DFT results

## RbMnVCl6 (P312), (11-20) surface, 9.5 Å film
r²SCAN results
remark: doubtful: the cells may differ in a second way, such as a distortion that only some of them made, so their differences needn't come from the stated change
surface energy: 0.16 J/m²